compound & space group & case & theory & remark & result \\
\hline
Ta$_{2}$Si$_{3}$C$_{5}$ & P3m1, no. 156 & - & r2SCAN & - & unit-cell parameter a 3.185 angstrom; c-axis lattice parameter 13.54 angstrom; mass density 7.067 g/cm^3; average nearest-neighbor distance 1.940 angstrom; shortest Si–neighbor distance in the first coordination shell 1.896 angstrom; maximum first-shell Si–neighbour separation r$_{max}$ 1.974 angstrom \\
InAl$_{3}$PSb$_{3}$ & Pmm2, no. 25 & - & r2SCAN & - & unit-cell parameter a 4.305 angstrom; b 4.305 angstrom; c-axis lattice parameter 12.18 angstrom; mass density 4.353 g/cm^3; average nearest-neighbor distance 2.603 angstrom \\
FeAsF$_{6}$ & R$\bar{3}$, no. 148 & - & r2SCAN & not the ground state; doubtful: two programs disagree under PBEsol & unit-cell parameter a 5.175 angstrom \\
Pb$_{3}$SnS$_{4}$ & C2/m, no. 12 & (001) in-plane biaxial strain of -1.5% & r2SCAN & - & unit-cell parameter a 13.71 angstrom; b 4.134 angstrom; c-axis lattice parameter 7.365 angstrom; mass density 7.031 g/cm^3; average nearest-neighbor distance 2.921 angstrom; shortest Pb–neighbor distance in the first coordination shell 2.943 angstrom \\
Li$_{2}$InGaTe$_{4}$ & I$\bar{4}$, no. 82 & pressurized to 8 GPa & r2SCAN & - & unit-cell parameter a 5.975 angstrom; c-axis lattice parameter 11.77 angstrom; mass density 5.603 g/cm^3; average nearest-neighbor distance 2.544 angstrom \\
Sn$_{2}$STe & R$\bar{3}$m, no. 166 & pressurized to 2 GPa & r2SCAN+rVV10 & - & unit-cell parameter a 4.246 angstrom; c-axis lattice parameter 20.54 angstrom; mass density 6.169 g/cm^3; average nearest-neighbor distance 2.940 angstrom; average Sn-site bond length (6 nearest neighbors) 2.994 angstrom \\
Fr$_{2}$MoOCl$_{5}$ & I4mm, no. 107 & - & HSE06 & - & unit-cell parameter a 7.495 angstrom; c-axis lattice parameter 10.66 angstrom; mass density 4.079 g/cm^3; average nearest-neighbor distance 2.556 angstrom \\
Cs$_{2}$AgTaSe$_{4}$ & Fddd, no. 70 & -1% uniaxial deformation along [010] & PBEsol & - & unit-cell parameter a 6.045 angstrom; b 14.31 angstrom; c-axis lattice parameter 25.15 angstrom; mass density 5.316 g/cm^3; average nearest-neighbor distance 2.734 angstrom; shortest Ag–neighbor distance in the first coordination shell 2.613 angstrom \\